Calculated properties

r2SCAN+rVV10 gives a slab model of the antipolar orthorhombic Pbca ZrO2 (100) surface (free-standing, 6 cation layers) (indexed on a 10.1 × 5.3 × 5.1 Å cell, bare) (remark: not checked against measurements) an effective coordination number in cation layer 1 (counted from the surface, mean of both faces) of 5.4, an effective coordination number in cation layer 2 (counted from the surface, mean of both faces) of 6.8 and an effective coordination number in cation layer 3 (counted from the surface, mean of both faces) of 6.9.